First-principles data

* HfZrO4 (No. 7), Al–Ta defect pair (AlZr–TaHf), polar orthorhombic phase, Hf and Zr in alternate (001) planes, charge +1, spin 1/2, about C1 symmetry, nucleus: Zr with 7 O at 2.04 to 2.30 Å, 3.67 Å from the atom with the most spin: r2SCAN on HSE06 geometries (remark: hardly checked against measurements for such a metal; a lower, rearranged state exists; the isotropic part is numerically unsure by about 3 MHz; the isotropic part lacks core polarization; in a test radical the isotropic part was over 25% off the all-electron value) ⁹¹Zr isotropic hyperfine coupling constant 3.41 MHz
* aqueous cleavage of the Si-O bond of SiF3-OSO2OH (a cluster model of SiO2 in sulfuric acid) by F⁻, associative pathway, second alternative to the lowest one located, 3 additional explicit waters, etchant concentration 1 mol/L: PBE0-D3(BJ)/SMD//B3LYP-D4 (remark: this method missed its lab check) Gibbs energy of activation at 25 °C taken as the largest increase from the reactants or any preceding minimum 27.3 kJ mol⁻¹
* V2AlC (No. 194), migration of the Nb interstitial: optB86b-vdW on r2SCAN geometries (remark: not checked against measurements) in-plane migration barrier, (001) plane 1.34 eV, upper-bound activation energy for migration in three dimensions 4.73 eV, dissolution energy of Nb at the rate-limiting saddle point (reference: bulk niobium) 5.40 eV
* surface-hydroxylated m-HfO2(-111) (2.3 OH_t and 2.3 OH_br per nm²), C atom (in C6H18N3Sn; bonded to 3 H and N; one of 6 alike) of the adsorbed product of the step O-H* + Sn(NMe2)4 → O-Sn(NMe2)3* + HNMe2, surface coverage 0.76 nm⁻²: r2SCAN on r2SCAN+rVV10 geometries (remark: the product may have lower forms) atoms-in-molecules (AIM) charge on C in the ground state 0.33 e, q_Bader(C) with the core hole (hole charge included) -0.82 e, gain in QTAIM electron population of the adsorbate due to the core hole (exaggerates the charge transfer) 0.15, range of initial-state C 1s core-level shifts among like atoms (max − min) 0.39 eV